Simulation summary

Compound	Case	Theory	Remark	Spin-orbit-induced change in the Drude effective mass of the dopant-free host with the same number of holes in rigid bands [%]
crystalline Si₃Ge (P-4m2) with 1.9×10²⁰ cm⁻³ of B impurities at 0.521% Si-site occupancy	ordered alloy, periodic array of neutral dopants, site beside 4 Si, at the undoped r2SCAN lattice, site symmetry -42m	DFT-r2SCAN	the same calculation in HSE06 missed its lab check; another form is close in energy, and other methods may prefer it	13